compound & space group & method & volume [Å³/atom] \\
\hline
skutterudite Sn3Ir2Te3 & R-3 & r2SCAN meta-GGA & 26.0 \\